[rev-vdW-DF2] formation of TiI3* and H2* from TiHI3* and H* on Al-terminated γ-TiAl(110) (remark: the saddle is only one stage's, and another may be higher; a lower path, on which other bonds change too, may exist; DFT didn't follow the whole path): breaking Ti-H bond distance at the TS = 1.80 angstrom, H···H distance in the TS, forming bond = 1.20 angstrom, absolute value of the transition-state imaginary frequency, frozen slab = 808 cm-1, Bader charge on the adsorbate in the transition state (net) = -1.43 e, zero-point energy contribution to the forward activation barrier = -0.06 eV